Simulation summary

At the r2SCAN + transition-state theory level, H_i defect in amorphous In-Nb oxide, cation ratio In:Nb = 5:1 (mean over sites) (remark: a learned potential made the glass; not checked against measurements; in r2SCAN it would probably ionise first at some sites) shows a log₁₀ Γ (Γ in s⁻¹), minimum-barrier H hop between metal sites, charge -1, T = 100 °C of 0.7, a log₁₀ Γ (Γ in s⁻¹), minimum-barrier H hop between metal sites, charge -1, T = 250 °C of 4.2 and a log₁₀ Γ (Γ in s⁻¹), minimum-barrier H hop between metal sites, charge -1, T = 400 °C of 6.1. At the r2SCAN+rVV10 level, a loss peak (mostly the O-H stretch of OH bonded to two Al) in the infrared difference spectrum (after less before, reacting groups only, field normal to the surface, 20 cm-1 line width) of the step Ru(chd)(CO)3 → Ru(chd)(CO)2* + CO (chd = 1,3-cyclohexadiene) on (0001)-oriented α-Al2O3 with a hydroxylated surface (15.3 bridging OH sites/nm²) (1.4 nm² cell) (remark: not checked against measurements; the product may have lower forms) shows an IR intensity loss per cell (equivalent single line of the same peak height) of 7.2 km/mol. According to transition-state theory on r2SCAN+rVV10, a single W adatom on Pt(111) under 3% of biaxial compression (remark: not checked against measurements; the program warned about an electronic state; the prefactor is assumed, and may be tenfold off; only a scale, as the barrier is under 3 kT) has a hopping rate per path in the easiest direction at 400 °C of 7.9e+11 s⁻¹. At the rev-vdW-DF2 level, the band of the Si-O stretch of OH bonded to Si (mixed with the motion of the slab's own bonds; the highest in wavenumber of 3 such; one mode per cell) at the reacting site after the step O-H* + Si(nPr)(OMe)3 → O-Si(OMe)3* + C3H8 on α-cristobalite SiO2(101) surface with 4.9 single silanol groups per nm² (1.6 nm² cell) (remark: the product may have lower forms) shows an average length of the stretching bonds of 1.620 Å. At the r2SCAN+rVV10 level, the ligand transfer F* + Al(C2H5)3 → C2H5* + AlF(C2H5)2, which hands C2H5 to a top Ga atom (originally bonded to 5 F) on GaF3(01-12) at its fivefold site (2.01 nm² cell) (remark: this method missed its lab check on barriers; a lower path may exist) shows a ΔE‡ relative to the adsorbed state of 0.38 eV, a transition-state energy vs. reactants at infinite separation of -2.44 eV and a barrier for the reverse step, starting from the adsorbed products of 0.48 eV. According to ωB97M-V/SMD//B3LYP-D4, hydrolysis of the Mo–O bond in the MoO3 cluster model MoO2(OH)-OMoO2OH by H2O in aqueous solution (4 further explicit waters, in pure water, hydrolysis) (remark: this method missed its lab check; the metal has fewer neighbors than in many solids, so may react far more easily than its film; the metal may hold too few waters; ωB97M-V's barriers on metals are below measured ones; forms with a further bridge, which can be much lower, were left out) has a gas-phase electronic contribution to the activation free energy at 25 °C of -22.8 kJ/mol, a continuum solvation component of the Gibbs free energy barrier at 25 °C of 65.1 kJ/mol, a vibrational zero-point term in the activation Gibbs energy at T = 25 °C of -13.1 kJ/mol, a ΔH_therm contribution to ΔG‡(25 °C) of -2.0 kJ/mol and a −TΔS‡ at 25 °C of 2.4 kJ/mol. At the DFT-PBEsol level, Ti5 cluster on Rh(111) (lowest heaped or upright form) shows a minimum Ti–Ti distance within the cluster of 2.49 Å, a shortest bond length to surface Rh of 2.26 Å, a Bader charge transfer from the cluster to the support (positive when the cluster loses electrons) of 3.43 e, a net spin magnetization of the cluster by Hirshfeld partitioning of 2.3 μ_B and a cluster–support adhesion energy, E_adh (gas-phase cluster fixed in the adsorbed geometry as reference, positive for binding) of 18.42 eV. According to ωB97X-D3(BJ), gaseous GaCl2(NiPr2)⁻ (doublet, anion of: dichloro(diisopropylamido)gallium) has a center–ligand internuclear distance R(Ga–Cl) of 2.286 Å, a distance between Ga and N of 1.904 Å, a θ(Cl–Ga–Cl) of 107 °, a min ∠Cl-Ga-N of 105 ° and a largest ∠Cl–Ga–N of 109 °. According to DFT-r2SCAN, a Rh-on-Ge substitution (Rh_Ge) in alpha-quartz GeO2 has a Bader charge on Rh for defect charge state q = +2 of 1.93 e, a Bader charge on Rh for defect charge state q = +1 of 1.78 e, a Bader charge on Rh for defect charge state q = 0 of 1.62 e and a Bader charge on Rh for defect charge state q = -3 of 1.06 e. According to harmonic transition-state theory on RPBE//rev-vdW-DF2, Ir(acac)(CO)2* → Ir(acac)(CO)* + CO* on Ir(111) (Al precoverage 11.2 nm⁻²) (1.61 nm² cell, acac: acetylacetonate) (remark: the surface itself rearranges; the search may have missed a lower arrangement of the layer; a lower path, on which other bonds change too, may exist; DFT didn't follow the whole path; may be too fast, as any rise to the separated fragments isn't counted) has a common logarithm of the reaction probability per molecule striking the surface from the gas at 300 °C of 0.0. At the DD-PBE0 on HSE06 geometries level, an Ir-on-Ti substitution (Ir_Ti) in rutile TiO2 in P4_2/mnm (charge +3, spin 1, about D2h symmetry, nucleus: Ti with 6 O at 1.84 to 2.10 Å, 3.08 Å from the atom with the most spin, mean of 2 alike) (remark: the ground state is unsure) shows a Voronoi atomic spin population ρ of 0.005 electrons. At the DFT-r2SCAN level, an In atom (bonded to 6 O; to 5 O without the defect; 2.68 Å from the defect) at interstitial H (charge -1; as a hydroxyl; nearest metals In at 2.4 Å, Zn at 2.5 Å, In at 2.7 Å, In at 2.9 Å and In at 2.9 Å) in amorphous In-Zn-O with In:Zn = 5:1 (remark: not checked against measurements; a learned potential made the glass; it may ionize in a larger cell; metals trap two of the electrons, and in HSE06 such forms are almost never as stable as charge +1; without the cell's charged background, about 0.2 eV higher per unit of positive charge; with the core hole its sign may differ) shows a ΔEB(In 1s, initial state) with respect to the pristine-film In average of 0.22 eV and an In 1s binding energy shift in the initial-state approximation, relative to the same atom without the defect of -0.10 eV. At the DFT-HSE06 level, a N-on-Sb substitution (N_Sb) in ordered Ga0.5Al0.5Sb in P-4m2 (an ordered alloy) (remark: spin-orbit coupling matters here, and is left out; a charge may not be stable) shows a (-2/0) charge transition level above the VBM of 1.06 eV and a (-2/0) charge transition level below the CBM of 0.04 eV. According to PW6B95-D3(BJ)//ωB97X-D3(BJ), the prereaction complex for gas-phase formation of MoO(CH3S)Cl3 and HCl from MoOCl4 and CH3SH by protonolysis (singlet) (remark: not checked against measurements) has a ΔH_298 with respect to the isolated reactants of -53.1 kJ/mol. At the HISS level, interstitial H near the interface of Hf0.5Zr0.5O2/SiO2 on Si(001) (0.7 Å into the amorphous SiO2 from interface 2, the first interface of SiO2 with Hf0.5Zr0.5O2, bonded to 1 O at charge +1, bonded to 1 Hf at charge -1) (remark: one site in one model; shallow levels aren't counted; its depth differs with its charge) shows a most stable defect charge state with the Fermi energy at the top of the silicon valence band of 1 e and a stable charge state at the Si CBM of -1 e. At the PBEsol on HSE06 geometries level, W on Si's site in 3C-SiC in F-43m (3C polytype, charge +1, spin 1/2, about D2d symmetry, nucleus: Si with 4 C at 1.88 to 1.89 Å, 6.18 Å from the atom with the most spin, mean of 8 alike) (remark: not a gapped ground state in this method; the isotropic part lacks core polarization) shows an isotropic hyperfine constant a(²⁹Si) of -2.15 MHz and an anisotropic ²⁹Si hyperfine constant b (A∥ = a + 2b) of -0.17 MHz. At the r2SCAN + Kubo-Greenwood on PBEsol geometries level, anti-site disordering in Al3 Ru2 in I4/mmm (long-range order parameter 0.75, where 1 is ordered and 0 random, begun with parallel moments, atoms at rest, averaged over directions, two spin channels in parallel) (remark: not checked against measurements; spin mixing could raise it; the true value may be far higher, owing to localization; some moments ended antiparallel, which may not be the lowest order; this functional tends to overestimate metals' moments; relaxed without spin) shows a residual resistivity ρ0 of 324 μΩ·cm. At the DFT-r2SCAN level, Al3 Ti1 in I4/mmm (D022 structure, in tension along [110], other stresses relaxed) shows a Young's modulus E in the linear elastic regime of 282 GPa. According to ωB97M-V/C-PCM//B3LYP-D4, hydrolytic Si–C scission aided by NH3(aq) in the Si(OSiH3)2(OH)-CH3 cluster representing a low-k SiCOH dielectric (3 further explicit waters, etchant at 1 mol/L, associative path) (remark: this method missed its lab check; the change with temperature is unreliable) has a log10 of the reaction rate per bond in 1/s from the Eyring equation at 80 °C with 1 M etchant of -13.7. According to PBEsol ΔSCF on r2SCAN+rVV10 geometries, an O atom (bonded to C, and to W of the surface) of intact adsorbed benzaldehyde on bare W(110) (coverage 0.88 per nm²) (remark: not checked against measurements) has a core-level O 1s binding-energy shift (relative to O bonded to C in gaseous benzaldehyde, after adding the adsorbate-free surface's work function) of -1.36 eV. According to TASK on r2SCAN geometries, ZnSe (F-43m) with Br replacing 1.56% of the Se atoms (3.4×10²⁰ cm⁻³) (periodic array of neutral dopants, at the undoped r2SCAN lattice, no spin-orbit coupling) (remark: not checked against measurements) has a rigid-band EF − E_CBM of the pure host at equal electron concentration of 0.766 eV and a rigid-band density of states at the Fermi level of the undoped host at the same electron concentration of 9.4e+20 per eV per cm³. According to DFT-r2SCAN, N_O defect near the interface between amorphous HfO2 and the amorphous In3GaZn2O8 beneath it (2.6 Å into the amorphous In3GaZn2O8 from interface 1, at a site bonded to 3 In + 1 Zn) (remark: one site in one model; one charge is only metastable; the glass itself may hold the carrier; includes a wider rearrangement of the stack; not converged with the cell's size; its depth differs with its charge; the same calculation in HSE06 missed its lab check) has an ε(+3/+2) − E_VBM, a-In3GaZn2O8 of 1.24 eV. According to B2GP-PLYP-D3(BJ)//ωB97X-D3(BJ), the gas-phase dissociative ionization e⁻ + PdMe2(PMe3) → PdMe2⁺ + PMe3 + 2 e⁻ (remark: not checked against measurements) has a thermochemical threshold at 0 K of 9.67 eV. At the TASK on r2SCAN geometries level, sulfur-doped In2O3 (Ia-3) with [S_O] = 1.9×10²¹ cm⁻³ (4.17% of that sublattice) (periodic array of neutral dopants, at the undoped r2SCAN lattice, no spin-orbit coupling) (remark: not checked against measurements) shows a change in VBM energy due to doping, with the host atom cores as reference of 0.018 eV, an unfolded weight at the valence band edge Ev of 94 %, a S contribution to the valence band maximum of 11 %, a CBM shift upon doping, with host-core alignment of 0.168 eV, a spectral weight retained by the conduction band edge of 95 % and a S-projected weight of the conduction-band edge of 2.5 %.